{"formula": "Ba4Ga2O7", "sg": "P21/c", "case": "(010) surface, ending in Ba over Ba2O, from the bulk band edges", "xc": "HSE06", "valence band maximum below the vacuum level [eV]": 4.58}
{"formula": "Ba2F2Te", "sg": "No. 139", "case": "(0 0 1) surface plane, outermost layer a half layer of Te, subsurface Ba, from the bulk band edges", "xc": "HSE06", "valence band maximum below the vacuum level [eV]": 6.18}
{"formula": "zinc diselenite (ZnSe2O5)", "sg": "No. 15", "case": "(1 1 0) surface plane, outermost layer Se, subsurface O, from the bulk band edges", "xc": "HSE06", "valence band maximum below the vacuum level [eV]": 7.00}
{"formula": "Pb3ZrTi2O9", "sg": "Pmm2", "case": "(010) surface, ending in ZrO2 over PbO, from the bulk band edges", "xc": "r²SCAN", "valence band maximum below the vacuum level [eV]": 5.20}